Within LAK on r²SCAN geometries, an O atom (neighbours Zn at 1.92 Å (which has 4 O), Zn at 1.94 Å (4 O), In at 2.20 Å (4 O), In at 2.30 Å (6 O); 2.79 Å from the defect) at an O vacancy (charge +1; the missing O was bonded to 1 In, 1 Ga and 2 Zn; nearest metals Ga at 1.9 Å, In at 2.0 Å, Zn at 2.0 Å, Zn at 2.8 Å and Zn at 2.9 Å) in non-crystalline In–Ga–Zn oxide with [In]:[Ga]:[Zn] = 5:1:6 (remark: not checked against measurements; a learned potential made the glass; it may ionize in a larger cell; this form is never the stable one in HSE06) is found to have an isotropic component of the ¹⁷O hyperfine tensor of -40.0 MHz, a smallest-magnitude principal value of the ¹⁷O hyperfine tensor of -32.2 MHz, a principal value of A(¹⁷O) with the second-largest magnitude of -32.2 MHz and a largest-magnitude ¹⁷O A-tensor principal component of -55.5 MHz.
Within scalar-relativistic PBE0, a neutral Ba atom interacting with a neutral Re atom in vacuum (lowest electronic state found, relative to the separate atoms) (remark: not checked against measurements; lacks spin-orbit coupling, which matters here) is found to have a two-body interaction energy at 2 Å separation of 1.656 eV, a two-body interaction energy at 2.2 Å separation of -0.402 eV and a two-body interaction energy at 2.4 Å separation of -1.001 eV.
Within HISS, S_Ge in germanium-I (net spin 1 μB at charge +1 and 0 μB at charge 0) (remark: it has rearranged away from the named sites; such values missed their lab check) is found to have a reorganisation energy λ for q = +1, starting at the q = 0 equilibrium geometry of 0.55 eV and a reorganisation energy λ for q = 0, starting at the q = +1 equilibrium geometry of 0.25 eV.
gaseous Ga(EtCp)Me (name: (ethylcyclopentadienyl)(methyl)gallium) was studied in ωB97X-D3(BJ), where its distance from the Ga centre to the nearest ligand C atom equals 2.034 Å, its largest Ga–C separation between centre and ligand equals 2.598 Å and its C-Ga-EtCp angle equals 134 degrees.